Calculated properties

Within r²SCAN+rVV10, monoclinic (P21/c) ZrO2 with La on 6.25% of the cation sites and Mo on 3.12% of the cation sites (stress-free, one quasi-random Zr29La2MoO64 cell) is found to have a mean bond length of O of 2.139 Å.